Mo5Si3 growth on the Si-terminated Mo5Si3(110) surface by thermal ALD with sequential pulses of Mo(N(CH3)2)4 and then SiH4, doses: 10 Pa for 2 s then 100 Pa for 10 s, with 5 s purges
functional: a mean-field microkinetic model on optB88-vdW//rev-vdW-DF2 (worse than guessing on published processes)
remark: this model missed its lab check; growth from the precursor alone may be false; the model has no sink for the precursor's carbon, so any that stays limits growth; saturation is unsure, as dense layers rebuild the surface; unlimited, CVD-like growth from an endless supply of gas, off the film's composition, with solid C favoured; the precursor alone deposits more if its residues can form a compound; not yet steady
net Mo GPC at 300 °C: 0.16 atoms/nm²
net Si GPC at 300 °C: 0.32 atoms/nm²
net Mo GPC at 400 °C: 0.20 atoms/nm²
net Si GPC at 400 °C: 0.41 atoms/nm²

Mo-on-Mo(111) thermal ALD (precursor: Mo(C3H5)(C5H5)(CO)2, first co-reactant: O2, second co-reactant: H2), doses: 10 Pa for 2 s then 100 Pa for 10 s then 100 Pa for 10 s, with 5 s purges
functional: a mean-field microkinetic model on rev-vdW-DF2 (worse than guessing on published processes)
remark: this model missed its lab check; the precursor already loosens a ligand as it lands; the model has no sink for the precursor's carbon, so any that stays limits growth; saturation is unsure, as dense layers rebuild the surface; no growth of Mo, with solid MoO2 favoured; that may be false, as this functional puts deposition too far uphill
net Mo GPC at 100 °C: 0.00 atoms/nm²
net Mo GPC at 200 °C: 0.00 atoms/nm²

AB-type thermal ALD of MoSi2 on silicon-terminated hexagonal MoSi2(10-11) (A = MoO2Br2, B = SiH4), doses: 10 Pa for 2 s then 100 Pa for 10 s, with 5 s purges
functional: a mean-field microkinetic model on rev-vdW-DF2 (worse than guessing on published processes)
remark: this model missed its lab check; some by-products' volatility is assumed; saturation is unsure, as dense layers rebuild the surface; no growth of MoSi2, with solid SiO2 favoured; that may be false, as this functional puts deposition too far uphill
net Mo GPC at 100 °C: 0.00 atoms/nm²
net Si GPC at 100 °C: 0.037 atoms/nm²
net Mo GPC at 200 °C: 0.00 atoms/nm²
net Si GPC at 200 °C: 0.0096 atoms/nm²
net Mo GPC at 300 °C: 0.00 atoms/nm²
net Si GPC at 300 °C: 0.00 atoms/nm²